Calculated properties

Calculations on a C dangling bond (backed by three Si) near the interface of nitrided SiO2 on 4H-SiC(11-20) (0.8 Å into the 4H-SiC from interface 2) with TASK (remark: one site in one model; shallow levels aren't counted) yield a stable charge state at the VBM of 4H-SiC of 0.00 e and an equilibrium defect charge with E_F aligned to the bottom of the conduction band of 4H-SiC of -1 e.